DFT results

Zr3S4Se2 (space group P-3m1), neutral V_Zr (next to 6 S), 36-atom supercell / r²SCAN+D3(BJ) / mean outward relaxation of the nearest neighbours around the defect: 0.003 Å / greatest distance moved by any host atom: 0.072 Å
lanthanum vanadium oxide LaVO4 (space group I41/a), (001) surface plane, 8.9 Å thick / r²SCAN / calculated Eg^dir: 3.315 eV